[binary-encounter-Bethe (BEB) theory on Hartree-Fock orbitals with an ωB97M-V threshold] gaseous As(iPr)3, name: triisopropylarsine (remark: this method missed its lab check): maximum total EI cross section = 28.3 Å²
[r²SCAN] zinc-blende GaAs in F-43m, Ni on Ga's site, in its lowest form at each charge: relaxation volume in charge state 0 = -7.0 Å³, strain derivative of the formation energy in charge state 0 under tensile biaxial strain in the (001) plane = 36 meV/%, strain derivative of the defect formation energy for uniaxial stress along [110] (tensile strain positive), charge state 0, minimum over defect orientations = 18 meV/%, dE_f/dε for uniaxial stress ∥ [110] (ε > 0 in tension, q = 0, max. over orientations) = 18 meV/%
[HSE06 ΔSCF on r2SCAN geometries] gallium zinc oxide (amorphous, 5 Ga per 1 Zn), Ga atom (with a share of the trapped electrons; neighbours O at 1.86, 1.88 and 1.90 Å; nearest metal Ga at 2.43 Å; 1.55 Å from the defect) at an O vacancy holding one H (charge -1; as H on metal; the missing O was bonded to 3 Ga; nearest metals Ga at 1.5 Å, Ga at 1.5 Å, Ga at 1.8 Å, Ga at 3.3 Å and Ga at 3.5 Å) (remark: not checked against measurements; a learned potential made the glass; metals trap two of the electrons; without the cell's charged background, about 0.2 eV higher per unit of positive charge): Ga 2p binding energy relative to the average for gallium in the defect-free film = -0.32 eV
[RPBE ΔSCF on r2SCAN+rVV10 geometries] clean RuAl(110) slab, O atom (bonded to C; O-C 1.15 Å; one of 2 alike) of intact adsorbed dicobalt hexacarbonyl tert-butylacetylene, coverage 1.00 per nm² (remark: not checked against measurements; partly dissociated, with a bond stretched by over 18%; at best metastable, as a reacted form is lower; a charge-transfer final state, so the main line may lie higher): ΔEB(O 1s) + Φ(adsorbate-free surface), relative to gaseous Co2(CO)6(HC≡CtBu), O bonded to C = -2.58 eV
[BEEF-vdW on rescaled rev-vdW-DF2 geometries] one hafnium atom incorporated substitutionally on the silicon sublattice of tetragonal MoSi2 at 4.5 Å below the Mo/Si-terminated (110) surface (remark: the same calculation in rev-vdW-DF2 missed its lab check on pure metals): substitution energy E_sub (Hf on the Si site, elemental solid reference states) = 1.63 eV
[r²SCAN] In-Ga-Zn oxide (amorphous, 3:2:1 metal atomic ratio), O atom (bonded to 1 In and 2 Ga; 2.98 Å from the defect) at an O vacancy (charge +2; the missing O was bonded to 1 In, 1 Ga and 1 Zn; nearest metals Ga at 2.1 Å, Zn at 2.1 Å, In at 2.2 Å, Ga at 3.1 Å and Ga at 3.3 Å) (remark: not checked against measurements; a learned potential made the glass; without the cell's charged background, about 0.2 eV higher per unit of positive charge; with the core hole its sign may differ): initial-state O 1s core-level binding energy shift relative to the O average in the defect-free film = 0.41 eV, defect-induced initial-state shift in the O 1s binding energy of the same atom = 0.11 eV
[r2SCAN-D4/SMD//B3LYP-D4] cleavage of SiH(NH2)2-SiH3 at its Si-Si bond by HF in water, as a cluster model for silicon-rich nitride, 3 further explicit waters, etchant at 1 mol/L, associative path (remark: this method missed its lab check; in ωB97M-V/SMD it lies below a neighboring minimum, so is no barrier from that side): Gibbs energy ΔG at 25 °C of transition state 2 (2 hydrogen transfers) referenced to infinitely separated reactants = -6.6 kJ/mol
[HSE06 on r2SCAN+rVV10 geometries] isolated slab with 6 metal-atom layers built from bulk non-polar Pbcn Hf0.5Zr0.5O2 in the (100) orientation, indexed on a 4.9 × 5.7 × 5.2 Å cell, Hf and Zr in alternate planes, with 1 × (O replaced by NH) on each face per 30 Å² cell (remark: not checked against measurements; it may have no barrier to the lower form; only metastable): E_surf (mean of both faces, relative to the crystal and free NH3 and H2O at 0 K) = 2.49 J m⁻², relative energy (references: monoclinic P21/c bulk, free NH3 and free H2O, 0 K) = 852.5 meV per cation
[HISS] 4H-silicon carbide, Si_C–O_i, on the hexagonal site of C, net spin 0 μB at charge +2 and 1 μB at charge +1, in a metastable form at charge +1 (remark: one charge is never the lowest (negative U); this method missed its lab check): E(+2/+1) - E_VBM = 2.00 eV, E_CBM - E(+2/+1) = 1.68 eV
[r²SCAN] indium gallium oxide (amorphous, 1 In per 5 Ga), O atom (bonded to 2 In and 2 Ga; 4.00 Å from the defect) at an O vacancy with two H 4.2 and 7.2 Å away (charge +2; as one H on metal and a hydroxyl; the missing O was bonded to 3 Ga; the metals nearest to the vacant site are Ga at 1.9 Å, Ga at 2.2 Å, Ga at 2.3 Å, Ga at 3.0 Å and Ga at 3.0 Å) (remark: not checked against measurements; a learned potential made the glass; without the cell's charged background, about 0.2 eV higher per unit of positive charge; with the core hole its sign may differ): initial-state O 1s core-level binding energy shift relative to the O average in the defect-free film = 0.20 eV, defect-induced initial-state shift in the O 1s binding energy of the same atom = -0.01 eV
[optB88-vdW//rev-vdW-DF2] AlH(CH3)2(ad) → Al(CH3)2(ad) + H(ad) on Al/Rh-terminated RhAl(110) precovered with 5.9 × 10¹⁴ Cl atoms/cm², 1.01 nm² cell (remark: the same calculation in rev-vdW-DF2 missed its lab check on clean surfaces' barriers; the layer rearranges into a higher form than its reference, and a lower one may exist; the clean surface's value is doubtful): ΔETS relative to the clean surface (gas-phase reference for both) = 0.26 eV
[rev-vdW-DF2//r2SCAN+rVV10] H adsorbed on clean Co(0001), coverage 1.6 nm⁻², reaction 1/2 H2(g) → H(surface), 0.63 nm² cell (remark: r2SCAN+rVV10 missed its lab check): integral reaction energy at this coverage, averaged from zero coverage = -0.53 eV
[r2SCAN with semicore states] In-Ga-Zn oxide (amorphous, 1:2:1 metal atomic ratio), Ga atom (bonded to 4 O at 1.81 to 1.87 Å), defect-free, quenched sample 5 (remark: such values missed their lab check; a learned potential made the glass): ⁷¹Ga quadrupole coupling C_Q (eQV_zz/h) = 18.9 MHz
[LDA on r2SCAN+rVV10 geometries] a shorted capacitor of polar (Pca21) ZrO2 (001) between Mo(110) electrodes, 8 cation planes thick, bcc Mo strained to fit the film, abrupt single-domain model, polarization counted from cubic fluorite, with 1/2 O removed and 1/2 F added for each outermost cation at its top interface, polarized toward the top interface (remark: not checked against measurements): Ez in the film (+z along the out-of-plane polarization) = 0.8 MV/cm
[rev-vdW-DF2] bare Al(111), ordered monolayer of the phosphonic acid C6H7O3P (R-PO(OH)2 → RPO3H* + ½ H2, R = phenyl), 4.15 molecules per nm², 2 per cell (remark: this kind of calculation missed its lab check; such changes were mostly too negative; a thicker slab binds a little more weakly): work-function modification Δϕ due to the coating = -1.91 eV
[r2SCAN with semicore states] indium gallium oxide (amorphous, 2 In per 1 Ga), In atom (bonded to 6 O at 2.12 to 2.48 Å), defect-free, quenched sample 5 (remark: such values missed their lab check, which had only other elements; a learned potential made the glass): ¹¹⁵In quadrupolar coupling constant C_Q = 284 MHz
[HSE06 on r2SCAN geometries] In-Ga-Zn oxide (amorphous, 1:3:6 metal atomic ratio), O atom (bonded to 2 In and 2 Zn; 2.85 Å from the defect) at an O vacancy (charge 0; the missing O was bonded to 3 In and 1 Zn; nearest metals In at 2.0 Å, Zn at 2.4 Å, In at 2.5 Å, In at 2.5 Å and In at 3.0 Å) (remark: such values missed their lab check; a learned potential made the glass; it may ionize in a larger cell): ¹⁷O quadrupole coupling constant (C_Q) = 2.71 MHz
[r²SCAN] Be-Ge co-doped wurtzite GaN with 4.17% Be and 4.17% Ge on the cation sites, stress-free, one quasi-random Ga44Be2Ge2N48 cell, uniform polarization reversal through the layered hexagonal structure (remark: the same calculation in r2SCAN+rVV10 missed its lab check; real films switch at far lower fields): homogeneous-switching coercive field from the path's steepest slope, forward = 37.5 MV/cm, backward intrinsic coercive field (maximum-slope estimate from the switching path) = 37.0 MV/cm
[r2SCAN+rVV10] RuAl(110)/FE-Hf0.5Zr0.5O2(001) (Pca2_1)/RuAl(110) junction at zero bias (short circuit), 8 cation planes thick, ordered alloy, CsCl-type RuAl strained to fit the film, abrupt single-domain model, polarization counted from cubic fluorite, with 1 O removed for each outermost cation at its top interface, polarized away from the top interface, at the interface that the polarization points toward (remark: not checked against measurements; the film reconstructed here): N_contacts/A for Zr(film)–Ru(electrode) = 7.6 per nm², length of the shortest contact between zirconium in the film and ruthenium in the electrode = 2.48 Å, mean separation of film Zr and electrode Ru atoms in contact across the interface = 3.05 Å, N_contacts/A for Hf(film)–Ru(electrode) = 6.3 per nm², length of the shortest contact between hafnium in the film and ruthenium in the electrode = 2.60 Å, mean separation of film Hf and electrode Ru atoms in contact across the interface = 2.98 Å
[HSE06] m-hafnium oxide, Y_Hf–Zr_Hf, charge +1, spin 1, about C1 symmetry, nucleus: Hf with 7 O at 2.08 to 2.15 Å, 2.15 Å from the atom with the most spin: N↑ − N↓ in the atom's Voronoi cell = -0.031 electrons, Ns↑ − Ns↓ in the atom's PAW sphere = -0.001 electrons, atomic p spin population ρp (PAW sphere) = -0.002 electrons, d-projected spin magnetization within the atom's PAW sphere = -0.032 electrons
[r²SCAN] monoclinic zirconia, C_O–La_Zr, charge -1, at a 4-fold site of O, C1 symmetry: length of the defect's C-O bond = 1.534 Å, total spin magnetic moment = 0 μ_B
[HSE06-D3(BJ)//r2SCAN+rVV10] otherwise clean Ge(001) 2×1 surface with one substitutional Ga atom dimerised with the first atom, reaction H* + H* → H2(g) (recombinative desorption) at neighbouring atoms of two dimers in one row (Ge-H and Ge-H), 2.56 nm² cell (remark: not checked against measurements): reaction energy ΔEr to the isolated products = 1.20 eV, energy change of reaction up to the adsorbed products = 1.32 eV
[HSE06 on r2SCAN+rVV10 geometries] perovskite (SrTiO3)_8 containing 6 Sr-site Ca and 6 Ti-site Zr, one quasi-random cell, stress-free, space group P1 (remark: not checked against measurements): calculated E_gap = 4.86 eV
[PBE0-D3(BJ)//ωB97X-D3(BJ)] the gas-phase ligand exchange ScBr3 + SiH2Cl2 → ScHBr2 + SiHBrCl2 (remark: not checked against measurements): relative enthalpy ΔH of the singlet TS in step 1 of 2 at 298 K (separated reactants as zero) = 32.5 kJ/mol
[harmonic transition-state theory on rev-vdW-DF2] the reaction Hf(HI)NI2* → HfNI2* + HI* on Hf/N-terminated HfN(100) (remark: this method missed its lab check on barriers; freeing the products takes more than this barrier; a reactant or product has no intact minimum): log10(k1/s⁻¹), forward step, T = 200 °C = 10.6, log10(k1/s⁻¹), forward step, T = 300 °C = 11.0, log10(k1/s⁻¹), forward step, T = 400 °C = 11.2
[optB88-vdW//rev-vdW-DF2] Si2Cl6 adsorbed on the N(CH3)2-precovered Si-terminated TaSi2(10-12) surface (2.6 N(CH3)2/nm²), 1.53 nm² cell (remark: the same calculation in rev-vdW-DF2 missed its lab check on clean surfaces): chemisorption or physisorption energy (negative if bound) = -0.93 eV, change in E_ads with respect to the pristine surface (positive = less strongly bound) = -0.25 eV
[r²SCAN] B diffusion along the (21-31) twin boundary in hcp Ru (remark: this method missed its lab check): ΔE_sub of B relative to the most stable B state there = 1.32 eV, energy difference between interstitial B and the most stable state of B there = 0.00 eV
[PBEsol on HSE06 geometries] wurtzite GaN in P63mc, In on Ga's site next to a vacancy of N, charge 0, spin 1/2, about Cs symmetry, nucleus: In with 3 N at 2.15 to 2.20 Å, part of the defect, 2.86 Å from the atom with the most spin: indium-115 quadrupole coupling constant eQV_zz/h = -27.7 MHz, N↑ − N↓ in the atom's Voronoi cell = 0.078 electrons
[r2SCAN+rVV10] Mg 2-mer on clean Ge(100) reconstructed p(2×2) with buckled dimers, lowest flat-lying form (remark: may include a change of the surface itself; the flat form may be barely stable, or a saddle; the flat form isn't level): minimum intra-cluster Mg-Mg bond length = 3.50 Å, min. distance to a surface germanium atom = 2.59 Å, Bader charge transfer from the cluster to the support (positive when the cluster loses electrons) = 2.65 e, Σm_Hirshfeld over the cluster atoms (spin only) = 0.0 μ_B, E_adh (vs. isolated cluster at its as-adsorbed geometry, positive if bound) = 3.82 eV
[PBE0-D3(BJ)/SMD//B3LYP-D4] acid hydrolysis of the Si–H bond in Si(OH)3-H by aqueous H3O⁺, 3 further explicit waters, etchant at 1 mol/L, associative path (remark: this method missed its lab check; a structure keeps a stray imaginary mode; probably too high, as the hydronium must stay beside the bond): Gibbs energy ΔG of the post-reactive complex relative to the reactants at infinite separation (25 °C) = -37.6 kJ/mol
[RPBE at r2SCAN's lattice] alpha-alumina, C_Al–Si_Al, charge -1, C1 symmetry, local vibrational mode: the highest of 5 (remark: its lab check passed, but had no case like this): mode frequency (harmonic) = 1141 cm^-1
[LAK with a full core hole on r2SCAN geometries] gallium zinc oxide (amorphous, 1 Ga per 2 Zn), O atom (neighbours Ga at 1.86 Å (which has 4 O), Ga at 1.94 Å (5 O), Zn at 2.10 Å (4 O)), defect-free, quenched sample 6, 1 eV broadening, energy scale calibrated to ZnO's measured peak (remark: not checked against measurements; a learned potential made the glass): O K-edge absorption intensity at the top of peak 1 of 2 (as a cross section) = 1.17 Mb, cross section at the 2nd of 2 maxima in the O K-edge NEXAFS = 0.43 Mb